DFT (PBEsol) run on HfTaNbC3 (I4mm) finished: density of states within about 0.2 eV of the Fermi energy = 0.310 states/eV per atom, unscreened plasma energy averaged over polarisation directions = 6.447 eV, intraband plasma energy for polarisation parallel to the basal plane = 6.307 eV, ħω_p,c = 6.720 eV, orientation-averaged ρλ product = 9.233 10⁻¹⁶ Ω m², ab-plane ρ × λ = 9.592 10⁻¹⁶ Ω m²
r2SCAN meta-GGA run on tetragonal BaRuBi2 (No. 139) (remark: doubtful) finished: density of states within about 0.2 eV of the Fermi energy = 0.417 states/eV per atom
optB88-vdW run on tetragonal LiMgBi (No. 129) finished: density of states within about 0.2 eV of the Fermi energy = 0.220 states/eV per atom, Voigt–Reuss–Hill shear modulus = 21.26 GPa, polycrystalline Young's modulus (Hill) = 53.04 GPa, c11 = 63.67 GPa, c12 = 26.55 GPa, c13 = 20.22 GPa
DFT (PBE) run on monoclinic Ge9C (No. 8) finished: density of states within about 0.2 eV of the Fermi energy = 0.070 states/eV per atom
DFT-LDA run on orthorhombic FePtNi6 (No. 25) finished: density of states within about 0.2 eV of the Fermi energy = 1.262 states/eV per atom, spin polarization P close to the Fermi level = -68.44 %, max. atomic spin moment m_s = 2.860 μB
DFT (PBE) run on orthorhombic Ti2NbN3 (No. 71), -1.5% uniaxial strain parallel to [100] finished: density of states within about 0.2 eV of the Fermi energy = 0.442 states/eV per atom, energy relative to the unstrained structure = 2.693 meV atom⁻¹, uniaxial stress (+ tensile, − compressive) = -5.690 GPa
r2SCAN meta-GGA run on RhNiAl2 (P4/mmm) finished: density of states within about 0.2 eV of the Fermi energy = 0.406 states/eV per atom, ⟨v_F⟩ = 4.877 10⁵ m/s
DFT (PBE) run on WMo7 (P2/m), -2.4% biaxial strain in the (100) plane finished: density of states within about 0.2 eV of the Fermi energy = 0.622 states/eV per atom
DFT (PBE) run on hexagonal CoCu (No. 187), -0.8% equibiaxial strain in (10-10) finished: density of states within about 0.2 eV of the Fermi energy = 0.991 states/eV per atom, ⟨v_F⟩ = 3.232 10⁵ m/s, spin polarization P close to the Fermi level = -66.04 %, max. atomic spin moment m_s = 1.596 μB, energy relative to the unstrained structure = 1.450 meV atom⁻¹, average in-plane normal stress (+ tensile, − compressive) = -2.294 GPa
DFT-LDA run on In4S3Te3 (C2/m) finished: density of states within about 0.2 eV of the Fermi energy = 0.178 states/eV per atom
DFT-LDA run on tetragonal TaVN2 (No. 123), under 2.5 GPa finished: density of states within about 0.2 eV of the Fermi energy = 0.697 states/eV per atom
r2SCAN meta-GGA run on PtNiAl3 (P3m1) finished: density of states within about 0.2 eV of the Fermi energy = 0.190 states/eV per atom
WC run on MoVS4, nanosheet finished: density of states within about 0.2 eV of the Fermi energy = 0.536 states/eV per atom
DFT (PBE) run on rhombohedral WNbCN (No. 160), in the TaNbCN lattice finished: density of states within about 0.2 eV of the Fermi energy = 0.357 states/eV per atom, ⟨v_F⟩ = 6.033 10⁵ m/s
rVV10 run on TaSSe (R3m) finished: density of states within about 0.2 eV of the Fermi energy = 0.816 states/eV per atom, ⟨v_F⟩ = 2.531 10⁵ m/s
SCAN run on trigonal FeMnNi (No. 156) finished: density of states within about 0.2 eV of the Fermi energy = 1.192 states/eV per atom, ⟨v_F⟩ = 2.920 10⁵ m/s